According to r2SCAN+rVV10, a surface Si atom (bonded to 3 Si, and to C of the adsorbate; 0.4 Å below the adsorbate-free surface's top heavy atom) beside intact adsorbed acetone on pristine p(2×2)-reconstructed Si(100) with buckled dimers (adsorbed at a surface density of 0.85 × 10¹⁴ per cm²) has a d(Si–Si) of 2.34 angstrom and a Si–C bond length to the adsorbate of 1.99 angstrom.